LAK on r2SCAN geometries run on amorphous InGaZnO4 of low density (5.53 g/cm³), Ga atom (bonded to 5 O; 2.78 Å from the defect) at interstitial H (charge -1; as a hydroxyl; nearest metals Ga at 2.2 Å, Zn at 2.4 Å, In at 2.7 Å, Ga at 2.8 Å and Zn at 2.9 Å) (remark: such values missed their lab check; a learned potential made the glass; metals trap two of the electrons, and in HSE06 such forms are almost never as stable as charge +1; includes a lasting rearrangement of the glass) finished: ⁷¹Ga quadrupole coupling constant (C_Q) = -6.6 MHz